optB88-vdW run on AuNi4Sc (space group F-43m), neutral Ni on the Au site, 24-site supercell finished: mean density of states in a window of roughly ±0.4 eV centred on EF = 1.219 states/eV per atom, spin polarization near the Fermi level = -5.22 %, total spin magnetic moment of the cell = 0.702 Bohr magnetons, maximum local spin moment = 0.222 Bohr magnetons
r2SCAN meta-GGA run on CuSbF6 (space group Fm-3m) finished: mean density of states in a window of roughly ±0.4 eV centred on EF = 0.338 states/eV per atom, spin polarization near the Fermi level = -29.44 %, maximum local spin moment = 0.091 Bohr magnetons
rev-vdW-DF2 run on Pt2B (space group Fddd), neutral missing Pt atom, 24-site supercell finished: mean density of states in a window of roughly ±0.4 eV centred on EF = 0.294 states/eV per atom
OFR2 run on Cu3Au-type Pt3Ti (remark: doubtful: the average over energy may be far from the value at the Fermi level itself, and can even change the other way) finished: mean density of states in a window of roughly ±0.4 eV centred on EF = 0.689 states/eV per atom
r2SCAN meta-GGA run on Nb4Ba5LiO15 (space group R-3m), substitutional N on the O site (site 1 of 3), substituted fraction x = 1/15 finished: mean density of states in a window of roughly ±0.4 eV centred on EF = 0.000 states/eV per atom
DFT (PBEsol) run on Ni5Fe3 (space group Cmmm), substitutional Mo on the Fe site (next to 4 Fe and 8 Ni), substituted fraction x = 1/12 (remark: doubtful) finished: mean density of states in a window of roughly ±0.4 eV centred on EF = 0.934 states/eV per atom, spin polarization near the Fermi level = -42.87 %, total spin magnetic moment of the cell = 39.03 Bohr magnetons, maximum local spin moment = 2.716 Bohr magnetons
r2SCAN meta-GGA run on InNi2Mg (space group P4/mmm), substitutional Cu on the Mg site, substituted fraction x = 1/8 finished: mean density of states in a window of roughly ±0.4 eV centred on EF = 0.526 states/eV per atom
HISS run on Ti4La3O12 (space group Amm2) finished: mean density of states in a window of roughly ±0.4 eV centred on EF = 0.196 states/eV per atom
r2SCAN meta-GGA run on Cu3Au-type Cu3Pt, substitutional Cd on the Cu site, substituted fraction x = 1/24 finished: mean density of states in a window of roughly ±0.4 eV centred on EF = 0.396 states/eV per atom
r2SCAN+SOC run on Au4Mg4Sr3 (space group Immm), substitutional Li on the Au site (9-fold site), substituted fraction x = 1/12 finished: mean density of states in a window of roughly ±0.4 eV centred on EF = 0.474 states/eV per atom
r2SCAN meta-GGA run on Cu3RuO6 (space group R-3) finished: mean density of states in a window of roughly ±0.4 eV centred on EF = 0.387 states/eV per atom, spin polarization near the Fermi level = -21.82 %, maximum local spin moment = 1.344 Bohr magnetons
DFT (PBEsol) run on Pt3Ti2Zr3 (space group P6_3/mcm) finished: mean density of states in a window of roughly ±0.4 eV centred on EF = 1.028 states/eV per atom